Computed values

Task: estimate the r²SCAN+rVV10 shifted to the HSE06 gap result for BaCu₂Se₄Sn (I222, no. 23).
Answer: long-wavelength limit of the optical refractive index n∞ 2.63, high-frequency dielectric constant 6.91, RI at 589 nm 2.99, zero-frequency electronic birefringence Δn(0) 0.194, optical birefringence at 589 nm 0.334 and threshold energy for direct absorption of 1 per micrometer 2.05 eV

Task: estimate the r²SCAN+rVV10 shifted to the HSE06 gap result for Br₆CdNa₂Sn (R3, no. 146).
Answer: long-wavelength limit of the optical refractive index n∞ 2.02, high-frequency dielectric constant 4.10, RI at 589 nm 2.13, zero-frequency electronic birefringence Δn(0) 0.001, optical birefringence at 589 nm 0.004 and Abbe number Vd 12

Q: What does r²SCAN+U shifted to the HSE06 gap give for Cr₂Fe₃O₂₄P₆V (P1, no. 1)?
A: The long-wavelength limit of the optical refractive index n∞ is 1.83, the high-frequency dielectric constant is 3.36, the RI at 589 nm is 1.89, the zero-frequency electronic birefringence Δn(0) is 0.050, the optical birefringence at 589 nm is 0.063 and the threshold energy for direct absorption of 1 per micrometer is 2.49 eV.

Task: estimate the r²SCAN shifted to the HSE06 gap result for CsH₃KLi (P2₁/m, no. 11).
Answer: long-wavelength limit of the optical refractive index n∞ 1.60, high-frequency dielectric constant 2.55, RI at 589 nm 1.64, zero-frequency electronic birefringence Δn(0) 0.033, optical birefringence at 589 nm 0.036 and Abbe number Vd 19

Q: What does r²SCAN shifted to the HSE06 gap give for H₆NaRhSr (F4̄3m, no. 216)?
A: The long-wavelength limit of the optical refractive index n∞ is 1.91, the high-frequency dielectric constant is 3.64, the RI at 589 nm is 1.96, the Abbe number Vd is 27, the threshold energy for direct absorption of 1 per micrometer is 4.95 eV and the calculated E_onset − Eg is 0.59 eV.

Q: What does r²SCAN shifted to the HSE06 gap + spin-orbit coupling give for BiZnF5 (C2/c)?
A: The long-wavelength limit of the optical refractive index n∞ is 1.65, the high-frequency dielectric constant is 2.71, the RI at 589 nm is 1.67, the zero-frequency electronic birefringence Δn(0) is 0.038, the optical birefringence at 589 nm is 0.043 and the Abbe number Vd is 35.

Task: estimate the r²SCAN shifted to the HSE06 gap result for BrILi₅N (Imm2, no. 44).
Answer: long-wavelength limit of the optical refractive index n∞ 1.91, high-frequency dielectric constant 3.64, RI at 589 nm 1.98, zero-frequency electronic birefringence Δn(0) 0.027, optical birefringence at 589 nm 0.028 and Abbe number Vd 16

Task: estimate the r²SCAN+rVV10 shifted to the HSE06 gap result for C₁₀H₁₀N₂O₇S₂Zn₂ (C2/c, no. 15).
Answer: long-wavelength limit of the optical refractive index n∞ 1.75, high-frequency dielectric constant 3.06, RI at 589 nm 1.80, zero-frequency electronic birefringence Δn(0) 0.204, optical birefringence at 589 nm 0.238 and Abbe number Vd 22